First-principles data

* YSc4AlN6 (space group P3m1): PET-MAD-S 1.6 (machine-learned potential) polycrystalline shear modulus in the Voigt-Reuss-Hill approximation 146.5 GPa, E_Hill 350.5 GPa, elastic stiffness constant C11 386.3 GPa, elastic stiffness constant C12 110.8 GPa, elastic stiffness constant C13 77.02 GPa, elastic stiffness constant C33 429.5 GPa
* K2PtI3Br (space group Amm2): MACE-MPA-0+D3(BJ) (machine-learned potential) polycrystalline shear modulus in the Voigt-Reuss-Hill approximation 7.32 GPa, E_Hill 18.15 GPa, maximum zone-centre phonon frequency ω_max of the modelled cell 204.9 cm^-1, ΔE_mix vs. P4/mmm K2PtBr4 and P4/mmm K2PtI4 -4.798 meV atom⁻¹, Poisson's ratio (Hill) 0.239, speed of sound (longitudinal, polycrystalline) 2.187 km/s
* Ta2W2O11 (space group R-3m): PET-OMAD-S+D3(BJ) (machine-learned potential) polycrystalline shear modulus in the Voigt-Reuss-Hill approximation 25.16 GPa, E_Hill 65.73 GPa, elastic stiffness constant C11 146.6 GPa, elastic stiffness constant C12 79.31 GPa, elastic stiffness constant C13 33.29 GPa, elastic stiffness constant C33 44.37 GPa
* Mg2MnI4Br2 (space group C2/m): r2SCAN+rVV10 polycrystalline shear modulus in the Voigt-Reuss-Hill approximation 10.20 GPa, E_Hill 25.80 GPa, largest atomic spin magnetic moment 4.603 Bohr magnetons, ΔE_mix vs. P-31m Mg2MnI6 and P-31m Mg2MnBr6 8.821 meV atom⁻¹, Poisson's ratio (Hill) 0.265
* TiTaNi2Al4 (space group Pmm2): MACE-MPA-0 (machine-learned potential) polycrystalline shear modulus in the Voigt-Reuss-Hill approximation 44.61 GPa, E_Hill 121.6 GPa, Poisson's ratio (Hill) 0.363, speed of sound (longitudinal, polycrystalline) 5.627 km/s, polycrystalline shear wave velocity 2.612 km/s, elastic-constant Debye temperature T_D 359.9 K
* Cd2Zn2Se3Te (space group C2): PET-OMAD-S (machine-learned potential) polycrystalline shear modulus in the Voigt-Reuss-Hill approximation 19.69 GPa, E_Hill 52.53 GPa, Poisson's ratio (Hill) 0.334
* Cd3Hg3SeTe5 (space group Cm): MACE-MPA-0 (machine-learned potential) polycrystalline shear modulus in the Voigt-Reuss-Hill approximation 13.00 GPa, E_Hill 34.70 GPa, Poisson's ratio (Hill) 0.335
* In3GaAl3N7 (space group Cm): PET-OMAD-S (machine-learned potential) polycrystalline shear modulus in the Voigt-Reuss-Hill approximation 77.36 GPa, E_Hill 200.3 GPa, maximum zone-centre phonon frequency ω_max of the modelled cell 737.8 cm^-1, ΔE_mix vs. Imm2 In4Al3N7 and Imm2 Ga4Al3N7 15.94 meV atom⁻¹, Poisson's ratio (Hill) 0.294, calculated Vickers hardness (empirical relation) 11.68 GPa
* HfNbCSn (space group P-3m1): MACE-MPA-0 (machine-learned potential) polycrystalline shear modulus in the Voigt-Reuss-Hill approximation 92.43 GPa, E_Hill 235.1 GPa, elastic stiffness constant C11 301.5 GPa, elastic stiffness constant C12 124.7 GPa, elastic stiffness constant C13 104.0 GPa, elastic stiffness constant C33 278.2 GPa
* MnFe3Co2Ni4 (space group Pmm2): r2SCAN (remark: doubtful) polycrystalline shear modulus in the Voigt-Reuss-Hill approximation 60.93 GPa, E_Hill 164.4 GPa, maximum zone-centre phonon frequency ω_max of the modelled cell 305.1 cm^-1, ΔE_mix vs. Pmmm MnFe5Ni4 and Pmmm MnCo5Ni4 -6.717 meV atom⁻¹, Poisson's ratio (Hill) 0.349, speed of sound (longitudinal, polycrystalline) 5.592 km/s
* CaPtGa (space group P-6m2): PET-MAD-S 1.6 (machine-learned potential) polycrystalline shear modulus in the Voigt-Reuss-Hill approximation 24.66 GPa, E_Hill 66.20 GPa, elastic stiffness constant C11 145.9 GPa, elastic stiffness constant C12 105.9 GPa, elastic stiffness constant C13 41.57 GPa, elastic stiffness constant C33 62.54 GPa
* Y3MnAl3Si2 (space group P-62m): r2SCAN (remark: not the ground state; doubtful) polycrystalline shear modulus in the Voigt-Reuss-Hill approximation 72.67 GPa, E_Hill 171.9 GPa, elastic stiffness constant C11 165.6 GPa, elastic stiffness constant C12 44.04 GPa, elastic stiffness constant C13 54.26 GPa, elastic stiffness constant C33 178.5 GPa
* bismuth(III) bromide (BiBr3) (space group R-3): LDA polycrystalline shear modulus in the Voigt-Reuss-Hill approximation 7.25 GPa, E_Hill 18.90 GPa, elastic stiffness constant C11 24.52 GPa, elastic stiffness constant C12 11.98 GPa, elastic stiffness constant C13 10.78 GPa, elastic stiffness constant C33 28.24 GPa
* TaTiRu6 (space group Pmm2): SevenNet-0 (machine-learned potential) polycrystalline shear modulus in the Voigt-Reuss-Hill approximation 30.41 GPa, E_Hill 87.67 GPa, maximum zone-centre phonon frequency ω_max of the modelled cell 199.7 cm^-1, Poisson's ratio (Hill) 0.442, speed of sound (longitudinal, polycrystalline) 4.954 km/s, polycrystalline shear wave velocity 1.602 km/s
* La3MnFeSb3O14 (space group R-3m): SevenNet-0 (machine-learned potential) polycrystalline shear modulus in the Voigt-Reuss-Hill approximation 67.30 GPa, E_Hill 174.7 GPa, elastic stiffness constant C11 226.8 GPa, elastic stiffness constant C12 93.08 GPa, elastic stiffness constant C13 103.9 GPa, elastic stiffness constant C33 244.4 GPa
* MgS2C2O6F6 (space group R-3): rVV10 polycrystalline shear modulus in the Voigt-Reuss-Hill approximation 12.22 GPa, E_Hill 29.12 GPa, elastic stiffness constant C11 36.45 GPa, elastic stiffness constant C12 -0.47 GPa, elastic stiffness constant C13 8.42 GPa